Simulation summary

We ran r²SCAN+rVV10 on BiTeI (P3m1) and found that its calculated Kane energy parameter of the lowest vertical band-to-band transition is 0.82 eV and its calculated energy of the absorption threshold above the fundamental gap is 0.09 eV.